DFT results

1. first-order saddle point on the gas-phase protolysis pathway from Ta(NH2)2Cl3 + NH3 to Ta(NH2)3Cl2 + HCl, singlet path: ωB97X-D3(BJ) incipient H–Cl bond distance 1.45 Å, Mayer's bond order for the nascent hydrogen-chlorine bond 0.66